Computed values

transition-state theory on RPBE//r2SCAN+rVV10 gives the ligand transfer F* + Hacac → acac* + HF, which hands acac to a top Si atom (originally bonded to 3 O and 1 F) on amorphous SiO2 surface with an F coverage of 4.1 nm⁻² (A = 1.45 nm² per surface cell) (remark: r2SCAN+rVV10 missed its lab check on barriers; a higher saddle may lie on the way; one patch of a glass that a learned potential made) a log10 of the rate per empty site in s⁻¹ for gas-phase reactant at 1 Torr crossing the barrier at 150 °C of -17.5, a log10 of the rate per empty site in s⁻¹ for gas-phase reactant at 1 Torr crossing the barrier at 250 °C of -14.3 and a log10 of the rate per empty site in s⁻¹ for gas-phase reactant at 1 Torr crossing the barrier at 350 °C of -12.0.
DD-PBE0 predicts that N on O's site in amorphous In-Ga oxide (In:Ga = 1:2) (at an O site originally bonded to Ga at 1.83 Å, In at 2.06 Å, In at 2.15 Å, Fermi level at the conduction band minimum, against ½N2 and ½O2) (remark: a learned potential made the glass; not checked against measurements, and a related check on crystals missed; one site in one model) has an energy of formation for charge state +1 of 5.35 eV and an energy of formation for charge state -1 of 2.58 eV.
RPBE//rev-vdW-DF2 predicts that the SiCl4 adsorbate on the Ni/Si-terminated NiSi(111) slab with a pre-existing Si adlayer of 2.6 atoms nm⁻² (lateral cell area: 1.16 nm²) (remark: the same calculation in rev-vdW-DF2 missed its lab check on clean surfaces) has an energy of adsorption (negative = exothermic) of 0.24 eV and an E_ads − E_ads(clean surface), positive if weaker of 0.00 eV.
optB88-vdW//rev-vdW-DF2 gives the reaction MoO2Br2* → MoOBr2* + O* on Mo(110) precovered with 8.0 O per nm² (1.12 nm² cell) (remark: the same calculation in rev-vdW-DF2 missed its lab check on clean surfaces' barriers; the layer rearranges into a higher form than its reference, and a lower one may exist; it may split as it lands; the barrier may be far too high, as the path may not begin at the reactant's lowest pose; the saddle has no imaginary mode on a rigid slab) a transition-state energy relative to the adsorbed reactant of 0.48 eV.